[LDA] La4SeS3 [Pm-3m] (remark: doubtful: it includes the strain energy of another functional's geometry): energy relative to the composition-weighted average of LaS and LaSe in their Fm-3m forms = 15.96 meV/atom
[DD-r²SCANH] CaSeO4 [Cmce], V substituting for Se, 1 in 4: theoretical HOMO-LUMO energy gap ΔE_HL = 4.721 eV, total spin magnetic moment of the cell = 1 μ_B, maximum site-projected spin moment = 0.753 μ_B